Calculated properties

At the PBEsol+SOC level, WRe3S6Te2 (P3m1) shows a total magnetic moment per atom of 0.0 μB/atom.

At the r²SCAN+D3(BJ) level, TiVBr6 (P-31m) shows a total magnetic moment per atom of 0.0 μB/atom.

At the HSE12s level, paramontroseite vanadium dioxide ((010) biaxial strain, ε = -2.4%) shows a total magnetic moment per atom of 0.3 μB/atom.

At the DFT-LDA level, Ni2AuZn (C2/m) shows a total magnetic moment per atom of 0.0 μB/atom.